{"formula": "theta-aluminum oxide", "case": "Vac(Al)-Vac(O) complex, charge +1, spin 1, on the Al site with 4 O at a mean 1.77 Å and the O site with 3 Al at a mean 1.83 Å, about C1 symmetry, nucleus: O with 2 Al at 1.89 to 1.90 Å, with the most spin", "xc": "PBEsol on HSE06 geometries", "¹⁷O isotropic hyperfine coupling constant [MHz]": -14.7, "¹⁷O axial hyperfine parameter b with A∥ = a + 2b [MHz]": -55.1, "¹⁷O nuclear quadrupole coupling e²Qq/h [MHz]": -12.4, "N↑ − N↓ in the atom's Voronoi cell [electrons]": 0.763}
{"formula": "H abstraction from adsorbed AlH3(N(CH3)3), giving AlH2(N(CH3)3)* + H*, on Al/Rh-terminated RhAl(110)", "xc": "RPBE//rev-vdW-DF2", "remark": "it probably has a faster way to split", "activation barrier relative to the adsorbed reactant [eV]": 0.07, "apparent activation barrier, referenced to the gas-phase reactant [eV]": -2.17}
{"formula": "polar orthorhombic (Pca21) ZrO2 with Ti on 6.25% of the cation sites", "case": "(111) film at +3% biaxial strain, one quasi-random Zr30Ti2O64 cell", "xc": "r²SCAN+rVV10", "remark": "the polar phase is strongly distorted", "effective coordination of Ti atoms": 5.4, "average bond length of Ti [angstrom]": 1.970, "effective coordination of Zr atoms": 6.3, "average bond length of Zr [angstrom]": 2.140, "effective coordination of O atoms": 3.1, "average bond length of O [angstrom]": 2.128}
{"formula": "aqueous conversion of [TiF3(OH)2]⁻ (trigonal bipyramidal, singlet) to [TiOF3(H2O)]⁻ (square pyramidal, singlet)", "case": "balanced by liquid water", "xc": "r²SCAN-D4/SMD//B3LYP-D4 with no outer waters", "remark": "not checked against measurements", "standard-state Gibbs free energy change (25 °C) [kJ mol⁻¹]": 6.7}